Simulation summary

HSE06 run on CaMg2F6 (P-31m) finished: net magnetic moment = 0.0 μB per atom
rev-vdW-DF2 run on Ti₂CCl₂ (R3̄m) finished: net magnetic moment = 0.0 μB per atom
r2SCAN run on NiAsP (Pbca) finished: net magnetic moment = 0.0 μB per atom
r2SCAN run on Ag₂Re₃Se₆ (C2/c) finished: net magnetic moment = 0.0 μB per atom
r2SCAN run on NdTmSiO₅ (P2₁/c) (remark: 4f moments left out) finished: net magnetic moment = 0.0 μB per atom
r²SCAN+rVV10 run on PaOI₂ (R3m) (remark: the magnetic order is undecided) finished: net magnetic moment = 0.2 μB per atom
r2SCAN run on paraelectric barium aluminate finished: net magnetic moment = 0.0 μB per atom
r²SCAN+D4 run on 2M-WS2 (C2/m) finished: net magnetic moment = 0.0 μB per atom
PBEsol run on TmAlO₃ (P6₃/mmc) (remark: 4f moments left out) finished: net magnetic moment = 0.0 μB per atom
r2SCAN run on YWN3 (R3c) finished: net magnetic moment = 0.0 μB per atom
r2SCAN run on LuTi2Si (Cmcm) finished: net magnetic moment = 0.1 μB per atom
r2SCAN run on CsSr₂Nb₃O₁₀ (P4/mmm) finished: net magnetic moment = 0.0 μB per atom
r2SCAN run on Pd₂ZrIn (Fm3̄m) finished: net magnetic moment = 0.0 μB per atom
r²SCAN+rVV10 run on NbOBr₂F (Cmcm) finished: net magnetic moment = 0.0 μB per atom
HSE06+D3 run on CdAl₂PoTe₃ (P1) finished: net magnetic moment = 0.0 μB per atom
r²SCAN+rVV10 run on BaCeAs₂ (R3̄m) finished: net magnetic moment = 0.0 μB per atom